Simulation summary

hexagonal ordered Ba₀.₅Ca₀.₅S (112̄0) (P6₃/mmc), 8.3 Å slab; HSE06 hybrid DFT; calculated band gap 3.1 eV
orthorhombic dimagnesium silicate (Cmc2₁), yttrium-on-magnesium substitution (Y_Mg) (4-fold site), 1 in every 12 substituted; DFT (PBEsol); calculated widest gap near the Fermi level 4.353 eV; calculated gap between filled and empty levels 0.000 eV; vs measured: undoped Mg2SiO4 (forsterite, Pnma): band gap = 8.4 eV (single crystal)
cubic CaMgGa₂ (110) (Fm3̄m), 9.8 Å slab; DFT-LDA (remark: doubtful: it includes the strain energy of another functional's geometry); surface energy 1.0 J/m2
tetragonal NaBeP (P4/nmm); PET-OMat-S (machine-learned potential); elastic constant C44 33.38 GPa; Poisson's ratio (Hill average) 0.204; longitudinal speed of sound in a polycrystal 6.641 km/s; transverse speed of sound in a polycrystal 4.051 km/s; elastic Debye temperature 529.7 K
tetragonal MoCo₂Al (P4/mmm), neutral aluminum vacancy defect (Vac_Al), 32-atom supercell, referenced to the pure elements; HSE06 hybrid DFT (remark: doubtful: it includes the strain energy of another functional's geometry); formation energy 4.2 eV
orthorhombic cadmium metavanadate (Amm2); r2SCAN meta-GGA; formation energy -2.2 eV/atom
rhombohedral Ni₂CuGe₄ (0001) (R3̄m), 16.2 Å slab; BEEF-vdW (remark: doubtful: it includes the strain energy of another functional's geometry); surface energy 0.9 J/m2
Sc2In2GaN5 (R-3m), neutral In vacancy, 30-atom cell, from the pure elements; r2SCAN meta-GGA; formation energy 5.1 eV
tetragonal Mg₆LaSc (P4/mmm), neutral scandium on the lanthanum site (Sc_La), periodic cell with 32 atoms; HISS; density of states within about 0.4 eV of the Fermi level 0.423 states/eV per atom
tetragonal BaPtZn₃ (100) (I4mm), 6.6 Å slab; DFT (PBEsol); density of states within about 0.2 eV of the Fermi level 0.418 states/eV per atom
rhombohedral VSn₂S₆ (R3̄); rVV10; formation energy -0.6 eV/atom
orthorhombic SrAg₂GaSn (Imm2); DFT (PBEsol); density of states within about 0.2 eV of the Fermi level 0.480 states/eV per atom; shear modulus (Hill average) 23.38 GPa; Young's modulus (Hill average) 62.36 GPa; Poisson's ratio (Hill average) 0.334; longitudinal speed of sound in a polycrystal 3.608 km/s; transverse speed of sound in a polycrystal 1.803 km/s
orthorhombic K₂NaI₃ (100) (Immm), 4.8 Å slab; PBEsol+D3(BJ); calculated smallest direct gap 3.772 eV
RbGeBr2I (P21/m), neutral I vacancy, 30-atom cell, from the pure elements; BEEF-vdW (remark: doubtful: it includes the strain energy of another functional's geometry); formation energy 2.2 eV
trigonal Co₂AlSi₂ (P3̄m1), titanium-on-aluminum substitution (Ti_Al), 1 in every 6 substituted; HSEsol; density of states within about 0.4 eV of the Fermi level 0.227 states/eV per atom
rhombohedral Y₄Ag₂ZnAl (101̄0) (R3̄m), 4.4 Å slab; HSE06 hybrid DFT; density of states within about 0.2 eV of the Fermi level 0.745 states/eV per atom
Mg6Si2N (Fm-3m), Cd substituting for Mg, 1 in 48; DFT-LDA (remark: doubtful: it includes the strain energy of another functional's geometry); substitution energy 0.9 eV
AlB3PSbAs2 (Cm); DFT (PBEsol); density of states within about 0.4 eV of the Fermi level 0.082 states/eV per atom; energy of mixing from AlB3PAs3 and AlB3PSb3 in the Pm structure -2.108 meV/atom
monoclinic ordered Mg₀.₃₇₅Cd₀.₆₂₅Te (Pm), neutral magnesium vacancy defect (Vac_Mg) (site 1 of 3), 32-atom supercell, referenced to the pure elements; HSE06 hybrid DFT (remark: doubtful: it includes the strain energy of another functional's geometry); formation energy 4.3 eV
rhombohedral In₆Al₇ (101̄1) (R3̄m), 9.5 Å slab; mBEEF; density of states within about 0.2 eV of the Fermi level 0.415 states/eV per atom
MoPtPd, (110) slab, ~11 Å thick, indexed on the ordered crystal's axes, outermost Pd replaced by Ni; HSE06 hybrid DFT; work function 5.1 eV
MgPd₂Cu, (110) slab, ca. 11 Å thick; vdW-DF; density of states within about 0.2 eV of the Fermi level 0.259 states/eV per atom
orthorhombic Mn₂Fe₂Co (Fmmm); WC; density of states within about 0.2 eV of the Fermi level 1.462 states/eV per atom; spin polarisation near the Fermi level 22.49 %; largest spin moment on one atom 2.041 μB
tetragonal Ir₄PtAl₅ (110) (P4/mmm), 8.3 Å slab; r2SCAN meta-GGA; work function 5.1 eV